Calculated properties

## bare anatase TiO2(101) surface, top Ti atom (originally bonded to 5 O) carrying 1 Me2amd (the surface has 1 H on its O atoms; Me2amd = N,N'-dimethylacetamidinate), 1.55 nm² slab cell
r2SCAN+rVV10 results
remark: a state may be metastable
Bader charge q of the titanium atom: 2.34 e
summed ligand Bader charge: -0.44 e
outward relaxation of the Ti atom: 0.15 Å
shortest bond distance from the Ti atom to the surface: 1.86 Å
number of surface atoms still bonded to the Ti atom: 5